## N on Si's site with added H near the interface of Si4O5N2 on Si(001), 7.3 Å into the Si from interface 1
HSE06 results
remark: one site in one model; the passivant doesn't stay bonded at the defect; not checked against measurements
binding energy (positive if bound) relative to interstitial H 5.5 Å into the Si (Fermi level at the VBM of Si): 1.11 eV
binding energy (positive if bound) relative to interstitial H 5.5 Å into the Si (Fermi level at mid-gap of Si): 1.89 eV
binding energy (positive if bound) relative to interstitial H 5.5 Å into the Si (Fermi level at the CBM of Si): 1.64 eV